{"compound": "6-atom Cu cluster on the W(110) surface", "system": "most stable 3D or vertical isomer", "method": "r2SCAN+rVV10", "minimum Cu-Cu interatomic distance in the cluster [Å]": 2.32, "shortest distance to a surface W atom [Å]": 2.46, "overall charge state of the cluster from Bader charge analysis [e]": -1.02, "net spin magnetisation of the cluster by Hirshfeld partitioning [μ_B]": 0.0, "adhesion energy of the cluster to the support, without cluster relaxation energy (positive = attractive) [eV]": 13.15}
{"compound": "adsorbed Cu cluster of 6 atoms on alpha-cristobalite SiO2 (101) having 4.9 Si-H sites per nm²", "system": "energetically preferred flat adsorption geometry", "method": "r2SCAN+rVV10", "remark": "the flat form isn't level", "minimum Cu-Cu interatomic distance in the cluster [Å]": 2.30, "shortest distance to a surface H atom [Å]": 1.65, "overall charge state of the cluster from Bader charge analysis [e]": 0.05, "net spin magnetisation of the cluster by Hirshfeld partitioning [μ_B]": 0.0, "adhesion energy of the cluster to the support, without cluster relaxation energy (positive = attractive) [eV]": 1.31}
{"compound": "2-atom Cu cluster on the Ir(111) surface", "system": "most stable 3D or vertical isomer", "method": "r2SCAN+rVV10", "minimum Cu-Cu interatomic distance in the cluster [Å]": 2.22, "shortest distance to a surface Ir atom [Å]": 2.51, "overall charge state of the cluster from Bader charge analysis [e]": 0.18, "net spin magnetisation of the cluster by Hirshfeld partitioning [μ_B]": 0.0, "adhesion energy of the cluster to the support, without cluster relaxation energy (positive = attractive) [eV]": 2.90}
{"compound": "cluster of 3 Cu atoms on TiN(111) where the next N layer is replaced in full by F", "system": "energetically preferred flat adsorption geometry", "method": "r2SCAN+rVV10", "remark": "an idealized termination", "minimum Cu-Cu interatomic distance in the cluster [Å]": 2.28, "shortest distance to a surface F atom [Å]": 2.11, "overall charge state of the cluster from Bader charge analysis [e]": 0.72, "net spin magnetisation of the cluster by Hirshfeld partitioning [μ_B]": 0.0, "adhesion energy of the cluster to the support, without cluster relaxation energy (positive = attractive) [eV]": 0.69}